DFT results

Compound	Symmetry	Case	Method	Remark	E_vac − E_VBM [eV]
InGa3PAs3(010) slab	P1	film thickness 4.0 Å	r²SCAN	-	5.5
RbNiBr3(11-20) slab	P6_3/mmc	film thickness 7.2 Å	HSEsol	not the ground state	6.8
SrPb2F6	Immm	(110) surface, 10.1 Å film	HSE06	-	7.5
UO2F2	-	S substituting for F in a sheet, 1 in 14	HSE06	doubtful: the result may have an error that comes from the set-up or the analysis	9.6